First-principles data

* non-crystalline aluminum oxynitride (AlO0.75N0.5): r2SCAN+rVV10 (remark: a learned potential made the glass) Cahill minimum lattice thermal conductivity at room temperature 1.5 W/m-K, Cahill-Pohl minimum thermal conductivity at high temperature 2.1 W/m-K, longitudinal sound speed cL 8.89 km s⁻¹, transverse speed of sound 4.91 km s⁻¹
* non-crystalline Nb0.19Ti0.12Ta0.06Te0.63Ox: r2SCAN+rVV10 (remark: a learned potential made the glass) Cahill minimum lattice thermal conductivity at room temperature 0.68 W/m-K, Cahill-Pohl minimum thermal conductivity at high temperature 0.72 W/m-K, longitudinal sound speed cL 3.63 km s⁻¹, transverse speed of sound 2.07 km s⁻¹
* non-crystalline Si–N–O–H (53 at.% Si, 26 at.% N, 8 at.% O and 13 at.% H, 2.185 g/cc): r2SCAN+rVV10 (remark: a learned potential made the glass) Cahill minimum lattice thermal conductivity at room temperature 1.2 W/m-K, Cahill-Pohl minimum thermal conductivity at high temperature 1.4 W/m-K, longitudinal sound speed cL 7.17 km s⁻¹, transverse speed of sound 4.29 km s⁻¹
* amorphous Ge34Si31Se35: r2SCAN+rVV10 (remark: a learned potential made the glass; its conductivities tend to be high) Cahill minimum lattice thermal conductivity at room temperature 0.52 W/m-K, Cahill-Pohl minimum thermal conductivity at high temperature 0.54 W/m-K, longitudinal sound speed cL 3.88 km s⁻¹, transverse speed of sound 2.23 km s⁻¹